C14H14B2CuN2O8S4 (P-1, No. 2)
functional: DFT-HSE06
theoretical band gap: 2.1 eV

Ba4Nd2Cd3Se10 (Cmc2_1, No. 36)
functional: r²SCAN+rVV10
remark: 4f levels left out
theoretical band gap: 1.7 eV

K2NaLaF6 (P2_1/c, No. 14)
functional: DFT-HSE06
theoretical band gap: 8.6 eV

LaScTeO6 (P-31c)
functional: DFT-HSE06
theoretical band gap: 5.3 eV